Crystal  Symmetry  Case  Theory  Work function [eV]
(100)-oriented Ni3Cu surface  Imm2  6.1 Å thick film  DFT-r2SCAN  4.45
(11-20)-oriented YHfN2 surface  R-3m  6.5 Å thick film  MVS  3.15